Calculated properties

| formula | system | functional | remark | harm. freq. [cm-1] | harmonic frequency with H replaced by D [cm-1] |
|---|---|---|---|---|---|
| α-cristobalite SiO2(101) surface with 4.9 single silanol groups per nm² | band of the Hf-Cl stretch of Cl bonded to Hf (one mode per cell) at the reacting site after the step La-O-H* + HfCl4 → La-O-HfCl3* + HCl (earlier: LaCp3 binds at O-H and loses Cp as CpH, then H2O replaces the grafted group's Cp with OH, releasing CpH (twice)), 1.6 nm² cell | r²SCAN+rVV10 | such values missed their lab check in r2SCAN+rVV10; the product may have lower forms; less sure, as it couples to atoms that were held | 359 | 358 |